{"formula": "Ba8Al16O31", "sg": "P1", "case": "element: O", "xc": "HSE06, with a core hole and no reference", "site-averaged oxygen 1s XPS binding energy by the HSE06 core-hole method [eV]": 529.26}
{"formula": "CsW6Sb2O24(NO2)", "sg": "No. 146", "case": "element: O", "xc": "HSE06, with a core hole and no reference", "site-averaged oxygen 1s XPS binding energy by the HSE06 core-hole method [eV]": 527.31}
{"formula": "3R-LaCuO2", "case": "element: O", "xc": "HSE06, with a core hole and no reference", "site-averaged oxygen 1s XPS binding energy by the HSE06 core-hole method [eV]": 527.34}
{"formula": "La16Al15SbO48", "sg": "No. 146", "case": "element: O", "xc": "HSE06, with a core hole and no reference", "site-averaged oxygen 1s XPS binding energy by the HSE06 core-hole method [eV]": 529.29}
{"formula": "La5W2O12", "sg": "C2/m", "xc": "HSE06, with a core hole and no reference", "site-averaged oxygen 1s XPS binding energy by the HSE06 core-hole method [eV]": 529.40}